Simulation summary

Task: estimate the Boltzmann equation in r2SCAN result for Cs2Hg3SiTe6 (No. 15) (temperature: 300).
Answer: average frequency-normalised phonon broadening at room temperature at the r2SCAN level 20.9 %

Task: estimate the Boltzmann equation in r2SCAN result for BiSb7O19 (Pc) (temperature: 300).
Answer: average frequency-normalised phonon broadening at room temperature at the r2SCAN level 1.4 % and r2SCAN BTE coherent share of κ_lat at room temperature 11.40 %

Task: estimate the Boltzmann equation in r2SCAN result for Ca11Fe2N10 (Cm) (temperature: 300).
Answer: average frequency-normalised phonon broadening at room temperature at the r2SCAN level 2.2 % and relative coherence contribution to the lattice thermal conductivity at room temperature (r2SCAN) 15 %

Q: What does Boltzmann equation in r2SCAN give for Sr3Nb4O8Te (No. 11) (temperature: 300)?
A: The average frequency-normalised phonon broadening at room temperature at the r2SCAN level is 0.9 % and the r2SCAN BTE coherent share of κ_lat at room temperature is 3.50 %.

Task: estimate the Boltzmann equation in r2SCAN result for Cs3TlCu4Ge4Se12 (No. 103) (temperature: 300).
Answer: average frequency-normalised phonon broadening at room temperature at the r2SCAN level 7.8 % and relative coherence contribution to the lattice thermal conductivity at room temperature (r2SCAN) 63 %

Q: What does Boltzmann equation in r2SCAN give for LaBiHf2O7 (Cc) (temperature: 300)?
A: The average frequency-normalised phonon broadening at room temperature at the r2SCAN level is 5.1 % and the relative coherence contribution to the lattice thermal conductivity at room temperature (r2SCAN) is 56 %.

Task: estimate the Boltzmann equation in r2SCAN result for La2InO2 (I4/mmm).
Answer: average frequency-normalised phonon broadening at room temperature at the r2SCAN level 2.6 %

Task: estimate the Boltzmann equation in r2SCAN result for Sr3Eu3Mg2Si4O16 (P2/c) (temperature: 300).
Answer: average frequency-normalised phonon broadening at room temperature at the r2SCAN level 4.2 % and r2SCAN BTE coherent share of κ_lat at room temperature 46.41 %

Q: What does Boltzmann equation in r2SCAN give for LaMnSbO (No. 129) (temperature: 300)?
A: The average frequency-normalised phonon broadening at room temperature at the r2SCAN level is 1.5 % and the r2SCAN BTE coherent share of κ_lat at room temperature is 1.30 %.

Q: What does Boltzmann equation in r2SCAN give for KNaLaAg(BO3)2 (No. 14) (temperature: 300)?
A: The average frequency-normalised phonon broadening at room temperature at the r2SCAN level is 9.8 %.

Task: estimate the Boltzmann equation in r2SCAN result for Ag6GeSi2O9 (No. 19) (temperature: 300).
Answer: average frequency-normalised phonon broadening at room temperature at the r2SCAN level 4.5 % and relative coherence contribution to the lattice thermal conductivity at room temperature (r2SCAN) 52 %

Q: What does Boltzmann equation in r2SCAN give for ordered CeTa1.5Nb1.5Se3S3 (No. 189) (temperature: 300)?
A: The average frequency-normalised phonon broadening at room temperature at the r2SCAN level is 0.5 % and the r2SCAN BTE coherent share of κ_lat at room temperature is 1.99 %.

Q: What does Boltzmann equation in r2SCAN give for Ba10Ru6O31 (No. 157) (temperature: 300)?
A: The average frequency-normalised phonon broadening at room temperature at the r2SCAN level is 2.8 % and the relative coherence contribution to the lattice thermal conductivity at room temperature (r2SCAN) is 23 %.

Q: What does Boltzmann equation in r2SCAN give for Ag2NiGa2Te5 (No. 5) (temperature: 300)?
A: The average frequency-normalised phonon broadening at room temperature at the r2SCAN level is 2.4 % and the r2SCAN BTE coherent share of κ_lat at room temperature is 6.53 %.

Task: estimate the Boltzmann equation in r2SCAN result for zinc phosphide (No. 206) (temperature: 300).
Answer: average frequency-normalised phonon broadening at room temperature at the r2SCAN level 8.2 %

Task: estimate the Boltzmann equation in r2SCAN result for Au2In2Mo9Se11 (No. 15) (temperature: 300).
Answer: average frequency-normalised phonon broadening at room temperature at the r2SCAN level 7.0 % and relative coherence contribution to the lattice thermal conductivity at room temperature (r2SCAN) 64 %

Q: What does Boltzmann equation in r2SCAN give for Mn6TeO12 (No. 148) (temperature: 300)?
A: The average frequency-normalised phonon broadening at room temperature at the r2SCAN level is 2.2 % and the r2SCAN BTE coherent share of κ_lat at room temperature is 10.39 %.

Q: What does Boltzmann equation in r2SCAN give for Na2In2Mo9Se11 (No. 15) (temperature: 300)?
A: The average frequency-normalised phonon broadening at room temperature at the r2SCAN level is 3.4 % and the relative coherence contribution to the lattice thermal conductivity at room temperature (r2SCAN) is 37 %.

Q: What does Boltzmann equation in r2SCAN give for AgCu8Be4AuSi4B2S20 (I-4) (temperature: 300)?
A: The average frequency-normalised phonon broadening at room temperature at the r2SCAN level is 3.6 % and the r2SCAN BTE coherent share of κ_lat at room temperature is 37.02 %.

Task: estimate the Boltzmann equation in r2SCAN result for Sr2La2Ge2O9 (No. 14) (temperature: 300).
Answer: average frequency-normalised phonon broadening at room temperature at the r2SCAN level 4.9 % and relative coherence contribution to the lattice thermal conductivity at room temperature (r2SCAN) 30 %